First-principles data

TiTaAl4 in I-4m2 by TM => density of states within about 0.4 eV of the Fermi level 0.492 states/eV per atom
monoclinic Ag4Pt7IrZr4 in C2, monoclinic, widely separated impurity pair by HSEsol => density of states within about 0.4 eV of the Fermi level 0.310 states/eV per atom